First-principles data

orthorhombic Sc10Bi3Sb5Te2 [Amm2] by r²SCAN -> crystal density 6.192 g/cm^3, mean NN distance 2.939 Å, cell length a 5.926 Å, cell parameter along the b axis 5.926 Å, unit-cell parameter c 29.64 Å, mean Bi–neighbor distance (6 nearest neighbors) 2.970 Å
Hf2Ni2AlAs [I-42d] by HSE06 -> crystal density 9.567 g/cm^3, mean NN distance 2.524 Å, cell length a 5.837 Å, unit-cell parameter c 11.74 Å, mean As–neighbor distance (4 nearest neighbors) 2.515 Å
tetragonal La5TlS4 [I4/m] by r²SCAN -> crystal density 6.203 g/cm^3, mean NN distance 2.951 Å, cell length a 9.552 Å, unit-cell parameter c 6.028 Å, mean S–neighbor distance (6 nearest neighbors) 3.000 Å
Hg3Mg6SeS5Te3 [P31m] by HSE06 -> crystal density 4.649 g/cm^3, mean NN distance 2.556 Å, cell length a 7.359 Å, unit-cell parameter c 10.43 Å, mean Se–neighbor distance (4 nearest neighbors) 2.625 Å, mean S–neighbor distance (4 nearest neighbors) 2.519 Å
Nb2Pd2Pt [Cmcm] by r²SCAN -> crystal density 12.35 g/cm^3, mean NN distance 2.777 Å, cell length a 3.995 Å, cell parameter along the b axis 20.04 Å, unit-cell parameter c 3.989 Å, mean Pt–neighbor distance (12 nearest neighbors) 2.826 Å
trigonal TaTiMoAl8Ni [P3m1] by r²SCAN -> crystal density 5.574 g/cm^3, mean NN distance 2.554 Å, cell length a 5.124 Å, unit-cell parameter c 7.853 Å, mean Ta–neighbor distance (16 nearest neighbors) 2.941 Å, mean Ti–neighbor distance (16 nearest neighbors) 2.937 Å
orthorhombic Ca2Mg2CuSe5 [Imm2] by r²SCAN -> crystal density 4.386 g/cm^3, mean NN distance 2.723 Å, cell length a 3.949 Å, cell parameter along the b axis 5.658 Å, unit-cell parameter c 19.89 Å, mean Mg–neighbor distance (6 nearest neighbors) 2.794 Å
tetragonal K2MnF5 (potassium pentafluoromanganate(III)) [P4/mmm] by HSE06 (remark: not the ground state) -> crystal density 2.661 g/cm^3, mean NN distance 2.154 Å, cell length a 5.882 Å, unit-cell parameter c 4.115 Å, mean K–neighbor distance (10 nearest neighbors) 2.935 Å [measured: K2MnF5 (phase not stated): density = 2.985 g/cm³ (298 K)]
GdBiSO2 [Cm] by PBEsol -> crystal density 7.204 g/cm^3, mean NN distance 2.314 Å, cell length a 8.581 Å, cell parameter along the b axis 10.91 Å, unit-cell parameter c 4.251 Å, angle β between the conventional lattice vectors a and c 94.24 deg
monoclinic Mn3Fe9Co2Ni [Cm] by PBEsol (remark: doubtful) -> crystal density 9.212 g/cm^3, mean NN distance 2.401 Å, cell length a 4.199 Å, cell parameter along the b axis 7.272 Å, unit-cell parameter c 10.06 Å, angle β between the conventional lattice vectors a and c 98.00 deg
monoclinic Ta4Pt4SiGe3 [Pm] by r²SCAN -> crystal density 15.37 g/cm^3, mean NN distance 2.500 Å, cell length a 6.511 Å, cell parameter along the b axis 3.838 Å, unit-cell parameter c 7.566 Å, angle β between the conventional lattice vectors a and c 90.43 deg
Cd5STe2Se2 [C2/m] by r²SCAN -> crystal density 6.790 g/cm^3, mean NN distance 2.788 Å, cell length a 12.93 Å, cell parameter along the b axis 5.827 Å, unit-cell parameter c 9.178 Å, angle β between the conventional lattice vectors a and c 134.6 deg
Zr3Co3Zn2Hg [Amm2] by PBEsol -> crystal density 9.281 g/cm^3, mean NN distance 2.511 Å, cell length a 3.340 Å, cell parameter along the b axis 12.13 Å, unit-cell parameter c 6.907 Å, mean Zn–neighbor distance (12 nearest neighbors) 2.810 Å
monoclinic Ba2SiSe3S2 [Cm] by PBEsol -> crystal density 4.416 g/cm^3, mean NN distance 2.442 Å, cell length a 8.346 Å, cell parameter along the b axis 10.18 Å, unit-cell parameter c 6.732 Å, angle β between the conventional lattice vectors a and c 127.5 deg
cubic LaRh3In4 [Im-3m] by r²SCAN -> crystal density 9.407 g/cm^3, mean NN distance 2.962 Å, cell length a 6.841 Å, mean Rh–neighbor distance (8 nearest neighbors) 2.962 Å, mean La–neighbor distance (8 nearest neighbors) 2.962 Å
NbV5MoMn [Amm2] by r²SCAN -> crystal density 7.522 g/cm^3, mean NN distance 2.560 Å, cell length a 2.999 Å, cell parameter along the b axis 6.007 Å, unit-cell parameter c 12.22 Å, mean Nb–neighbor distance (14 nearest neighbors) 2.829 Å